First-principles data

| Crystal | System | Functional | Remark | ¹⁷O quadrupole coupling constant (C_Q) [MHz] |
|---|---|---|---|---|
| amorphous InGaZnO4 cooled from the melt at 3 K/ps | O atom (bonded to 2 In and 2 Zn; 3.71 Å from the defect) at interstitial H (charge -1; as H on metal; nearest metals In at 1.7 Å, Zn at 2.5 Å, Ga at 2.7 Å, Ga at 2.7 Å and Ga at 3.6 Å) | LAK on r²SCAN geometries | such values missed their lab check; a learned potential made the glass; usually not the lowest form at this charge; includes a lasting rearrangement of the glass | -4.33 |